DFT results

La4Sn2C in I4/mmm
functional: r2SCAN
bulk modulus: 55 GPa

CaLaAl in R-3m
functional: r2SCAN
volume: 31.2 Å³/atom

PtAgSb6 in C2/m
functional: r²SCAN+rVV10
volume: 27.8 Å³/atom

MgAuGa in Pnma
functional: r2SCAN
nearest neighbours (Au–Ga): 2.58 Å
nearest neighbours (Mg–Au): 2.85 Å

LiBaAuS2 in P2/c
functional: r²SCAN+rVV10
quadrupole coupling size (Ba): 33.9 MHz
highest NQR line (Ba): 17.0 MHz
field gradient Vzz (S): 9.65 ×10²¹ V/m²
field gradient's asymmetry (S): 0.01
quadrupole coupling size (S): 16.2 MHz
highest NQR line (S): 8.09 MHz

Li2Ce2Ge3 in Cmcm
functional: r2SCAN
unscreened plasma energy of free electrons: 1.34 eV
least unscreened plasma energy over polarisations: 0.91 eV
lowest plasmon: 14.38 eV
sunlight absorbed by an opaque piece: 54 %
daylight through a 10 nm film: 26 %
width of hyperbolic range: 0.00 eV

perovskite NdMnO3
functional: r²SCAN+U
elastic constant (C11): 152 GPa
elastic constant (C12): 135 GPa
elastic constant (C13): 106 GPa
elastic constant (C22): 296 GPa
elastic constant (C23): 137 GPa
elastic constant (C33): 259 GPa

Ag2MnInS4 in I-4
functional: r2SCAN
states at the Fermi level: 0.44 per eV per atom

MgNi6Ga5 in Cmmm
functional: r2SCAN
unscreened plasma energy of free electrons: 6.19 eV
least unscreened plasma energy over polarisations: 5.89 eV
lowest plasmon: 16.97 eV
plasmonic quality −ε1/ε2 at 633 nm: 0.11
sunlight absorbed by an opaque piece: 39 %
daylight through a 10 nm film: 39 %

MnRu2Ir5 in I4/mmm, 193Ir Mössbauer spectrum
functional: r2SCAN
mean isomer shift against Ir metal: 0.55 mm/s

CrOCl in Pmmn
functional: r²SCAN+U+rVV10
site moments (Cr): 2.46 μB

K4TiO4 in P-1
functional: r2SCAN
nearest neighbours (Ti–O): 1.83 Å
nearest neighbours (K–O): 2.60 Å

SrRhGeN in P4/nmm
functional: r2SCAN
electrons per atom (filled shells, N 2p): 4.5
band centre from the Fermi level (filled shells, N 2p): -2.59 eV

Cs2(SH)Cl in P4/nmm
functional: r²SCAN+rVV10
formation energy: -1.51 eV/atom

C4H14F4N2Si in P21/c
functional: r²SCAN+rVV10
electrons per atom (filled shells, N 2p): 4.1
band centre from the valence band top (filled shells, N 2p): -3.98 eV
electrons per atom (filled shells, H 1s): 0.7
band centre from the valence band top (filled shells, H 1s): -3.97 eV
electrons per atom (filled shells, Si 3p): 0.8
band centre from the valence band top (filled shells, Si 3p): -4.22 eV

MnFeNi6 in P4/mmm
functional: r2SCAN
log moment slope with log volume: 0.60
hydrostatic bulk modulus: 197 GPa

K2NbBr2Cl4 in C2/m
functional: r²SCAN+rVV10
effective density of valence states at 300 K: 3.1e+19 per cm³
distance to the next valence band of its spin: 2.48 eV
distance to the valence top of the other spin: 2.28 eV

LaAg2IrO6 in P21/c
functional: r2SCAN
electrons per atom (filled shells, Ir 5d): 6.0
band centre from the Fermi level (filled shells, Ir 5d): -5.31 eV
electrons per atom (filled shells, O 2p): 4.8
band centre from the Fermi level (filled shells, O 2p): -3.29 eV

YFeO4 in I41/amd
functional: r²SCAN+U
electron effective mass: 1.90 m_e

NaReO4 in I41/a
functional: r2SCAN
field gradient Vzz (Na): -0.47 ×10²¹ V/m²
field gradient's asymmetry (Na): 0.00
quadrupole coupling size (Na): 1.18 MHz
highest NQR line (Na): 0.588 MHz
field gradient Vzz (Re): 6.58 ×10²¹ V/m²
field gradient's asymmetry (Re): 0.00

RbBeTiSe3 in P21/m
functional: r²SCAN+rVV10
electrons per atom (filled shells, Rb 4p): 6.0
band centre from the Fermi level (filled shells, Rb 4p): -12.04 eV
electrons per atom (filled shells, Ti 3d): 2.7
band centre from the Fermi level (filled shells, Ti 3d): -2.47 eV
electrons per atom (filled shells, Se 4p): 4.7
band centre from the Fermi level (filled shells, Se 4p): -3.46 eV

CaIn6 in P4/nbm
functional: r2SCAN
permittivity at 633 nm (ε1): -11
permittivity at 633 nm (ε2): 35

K2Ca2USe6 in C2/m
functional: r²SCAN+rVV10
distance to the next valence band: 0.16 eV

Ca2PdAs in P21/m
functional: r2SCAN
interband ε2 (0.5 eV): 15
interband ε2 (0.75 eV): 3.9
interband ε2 (1 eV): 3.6
interband ε2 (1.25 eV): 9.3
interband ε2 (1.5 eV): 10
interband ε2 (2 eV): 12

Cs2CaMnF6 in Fm-3m
functional: r²SCAN+U
mean Bader basin volume (Cs): 30.8 Å³
mean Bader basin volume (Ca): 11.6 Å³
mean Bader basin volume (Mn): 10.0 Å³
mean Bader basin volume (F): 14.9 Å³

HfAu3Al in Pm-3m
functional: r2SCAN
permittivity at 633 nm (ε1): -8.0
permittivity at 633 nm (ε2): 10

TaNbFe2 in Fm-3m
functional: r2SCAN
log moment slope with log volume: 2.83
hydrostatic bulk modulus: 191 GPa

BeTe in R-3m
functional: r²SCAN+rVV10 shifted to the HSE06 gap
refractive index at 589 nm (across c): 2.75
refractive index at 589 nm (along c): 2.69
measured: BeTe (F-43m): refractive index = 2.65 (at 589 nm)

CsNd2Ag3Te5 in Cmcm
functional: r²SCAN+rVV10
distance to the next valence band: 0.07 eV

Ba2FePtO6 in R-3m
functional: r²SCAN+U
log moment slope with log volume: 0.18
hydrostatic bulk modulus: 127 GPa

PdSn3 in Cmcm, 119Sn Mössbauer spectrum
functional: r2SCAN
mean isomer shift against CaSnO3 or SnO2: 2.66 mm/s

Pd4AlSn in Pnma
functional: r2SCAN
volume: 15.8 Å³/atom